Simulation summary

bare Si(100), with buckled dimers (p(2×2)) versus dried amorphous SiO2, with strained, exposed Si and 1.4 free OH per nm², initial uptake of SnCl4 with no inhibitor, precursor supplied at 10 Pa by transition-state theory on optB88-vdW//r2SCAN+rVV10 (no better than guessing on published processes) (remark: r2SCAN+rVV10 missed its lab check on sticking probabilities; first steps on ideal surfaces, not a film's selectivity; one patch of a glass that a learned potential made; the slab has a lower form; this approach missed its lab check on selectivity; uptake on bare Si may be too high) => log10 of the uptake rate on bare Si over that on dried SiO2 (250 °C) 2.6, log10 of the uptake rate on bare Si over that on dried SiO2 (400 °C) 2.8, log10 of the uptake rate on bare Si over that on dried SiO2 (550 °C) 3.1